Computed values

pristine cobalt (0001) substrate, Co atom (bonded to 7 C, and to 2 Co of the surface) of intact adsorbed CoCp(CO)2, surface concentration Γ = 1.19 nm⁻²; PBEsol ΔSCF on r2SCAN+rVV10 geometries (remark: its lab check passed, but had no case like this; less sure for a transition metal in a compound); Co 2p3/2 CLS relative to the substrate component 0.79 eV